First-principles data

MoZrN2 (P-6m2, #187)
functional: PET-OMAD-S (machine-learned potential)
GH: 117.1 GPa
Young's modulus E in the Hill approximation: 307.9 GPa
C11: 417.5 GPa
C12: 196.0 GPa
C13: 208.8 GPa
C33: 429.0 GPa

Y3Au3Se5S (R3, #146)
functional: DFT (PBE)
remark: doubtful
GH: 10.88 GPa
Young's modulus E in the Hill approximation: 29.65 GPa
Poisson's ratio from the Hill-averaged bulk and shear moduli: 0.362
longitudinal acoustic velocity (polycrystalline average): 2.780 km/s
S-wave velocity of the polycrystalline material: 1.292 km/s
θD^el: 143.9 K

CaMoO4 (calcium molybdate) (I4_1/a, #88)
functional: PET-OMat-S+D3(BJ) (machine-learned potential)
GH: 35.17 GPa
Young's modulus E in the Hill approximation: 92.02 GPa
C11: 138.0 GPa
C12: 65.10 GPa
C13: 48.75 GPa
C33: 122.8 GPa
measured: shear modulus = 39.9 GPa (powellite, single crystal, 298 K, isotropic average), Young's modulus = 103 GPa, C11 = 144 GPa (powellite, single crystal, 298 K), C12 = 65 GPa (powellite, single crystal, 298 K), C13 = 44.6 GPa (single crystal), C33 = 126.5 GPa (tetragonal, single crystal, 298 K)

Ti2Ni3MnO8 (R-3m, #166)
functional: SevenNet-0 (machine-learned potential)
GH: 53.40 GPa
Young's modulus E in the Hill approximation: 143.1 GPa
maximum zone-centre vibrational frequency of the computational cell: 699.6 cm^-1
Ni2TiO4–Mn2TiO4 mixing energy (Fd-3m endmembers as reference): 8.456 meV atom⁻¹
Poisson's ratio from the Hill-averaged bulk and shear moduli: 0.340
longitudinal acoustic velocity (polycrystalline average): 6.689 km/s

Sn4Pb (I-4m2, #119)
functional: DFT (PBEsol)
GH: 17.29 GPa
Young's modulus E in the Hill approximation: 45.07 GPa
C11: 64.06 GPa
C12: 20.43 GPa
C13: 30.02 GPa
C33: 54.27 GPa

Mg2CdZn3O6 (Cm)
functional: MACE-MPA-0 (machine-learned potential)
GH: 34.75 GPa
Young's modulus E in the Hill approximation: 94.52 GPa
Poisson's ratio from the Hill-averaged bulk and shear moduli: 0.360
longitudinal acoustic velocity (polycrystalline average): 5.734 km/s
S-wave velocity of the polycrystalline material: 2.683 km/s
θD^el: 382.6 K

VTaN2 (Amm2, #38)
functional: SevenNet-0 (machine-learned potential)
GH: 114.0 GPa
Young's modulus E in the Hill approximation: 305.8 GPa
maximum zone-centre vibrational frequency of the computational cell: 591.1 cm^-1
Poisson's ratio from the Hill-averaged bulk and shear moduli: 0.342
longitudinal acoustic velocity (polycrystalline average): 6.656 km/s
S-wave velocity of the polycrystalline material: 3.264 km/s

PbSiGe2 (Cm)
functional: PET-OMAD-S (machine-learned potential)
GH: 26.25 GPa
Young's modulus E in the Hill approximation: 67.72 GPa
maximum zone-centre vibrational frequency of the computational cell: 369.9 cm^-1
Poisson's ratio from the Hill-averaged bulk and shear moduli: 0.290
longitudinal acoustic velocity (polycrystalline average): 3.810 km/s
S-wave velocity of the polycrystalline material: 2.073 km/s

IrRhO4 (Pmn2_1, #31)
functional: MACE-MPA-0 (machine-learned potential)
GH: 73.29 GPa
Young's modulus E in the Hill approximation: 198.2 GPa

ZnCd3Mg2Te6 (C222, #21)
functional: DFT (PBE)
GH: 14.06 GPa
Young's modulus E in the Hill approximation: 37.33 GPa
Poisson's ratio from the Hill-averaged bulk and shear moduli: 0.328

PdTiSi2 (P2_1/m, #11)
functional: PET-OMat-S (machine-learned potential)
GH: 41.39 GPa
Young's modulus E in the Hill approximation: 112.9 GPa

Sn2GeSi5 (R3m, #160)
functional: GFN1-xTB (tight binding)
GH: 29.69 GPa
Young's modulus E in the Hill approximation: 77.90 GPa
C11: 108.0 GPa
C12: 46.17 GPa
C13: 45.06 GPa
C33: 135.4 GPa